Calculated properties

Calculations on the second transition state in the aqueous cleavage of the Si-H bond of Si(OH)3-H by acid hydrolysis with H3O⁺ (3 further explicit waters, etchant at 1 mol/L, associative path; at this point: H transfer) with ωB97M-V/SMD//B3LYP-D4 (remark: a structure keeps a stray imaginary mode) yield a Si-H Wiberg bond order (bond to the leaving group) of 0.83, an intrinsic atomic orbital charge on the central Si of 1.65 e and an intrinsic atomic orbital charge on the leaving H of -0.23 e.
Calculations on the second transition state in the aqueous cleavage of the Si-H bond of SiH(GeH3)2-H (a cluster model of SiGe) by F⁻ with NH4⁺ (3 further explicit waters, etchant at 1 mol/L, its parts already together, associative path; at this point: Si-H breaks and H transfer) with ωB97M-V/SMD//B3LYP-D4 yield a Si-H Wiberg bond order (bond to the leaving group) of 0.25, an intrinsic atomic orbital charge on the central Si of 0.68 e and an intrinsic atomic orbital charge on the leaving H of -0.23 e.
With ωB97M-V/SMD//B3LYP-D4, we obtain for the first transition state in the aqueous oxidation of the Si-H bond of Si(SiH3)2(OH)-H (a cluster model of silicon) by ClO⁻ (3 further explicit waters, etchant at 1 mol/L, multistep oxidation; at this point: Si-O forms) a Si-H Wiberg bond order (bond to the leaving group) of 0.89, an intrinsic atomic orbital charge on the central Si of 0.69 e, an intrinsic atomic orbital charge on the leaving H of -0.17 e and a Si-O Wiberg bond order (forming bond) of 0.23.
Calculations on the first transition state in the aqueous oxidation of the Si-H bond of Si-H on the dimer of a nine-atom cage cut from Si(100) and capped with H (a cluster model of silicon) by H2O2 with NH3 (3 further explicit waters, etchant at 1 mol/L, its parts already together, multistep oxidation; at this point: Si-O forms) with ωB97M-V/SMD//B3LYP-D4 yield a Si-H Wiberg bond order (bond to the leaving group) of 0.91, an intrinsic atomic orbital charge on the central Si of 0.21 e, an intrinsic atomic orbital charge on the leaving H of -0.11 e and a Si-O Wiberg bond order (forming bond) of 0.17.